First-principles data

| formula | case | functional | remark | biaxial strain of the α-In2Se3-type Ga2Se3 layer [%] | magnitude of the vacuum-level difference across a freestanding α-In2Se3-type Ga2Se3 layer on this lattice [V] | biaxial strain of the boron phosphide layer [%] |
|---|---|---|---|---|---|---|
| monolayer boron phosphide on a polar monolayer of α-In2Se3-type Ga2Se3 | 2×2 on √3×√3 cells, rotated by 30°, the polar layer strained to fit | r²SCAN+rVV10 | not checked against measurements | -2.19 | 1.340 | 0.00 |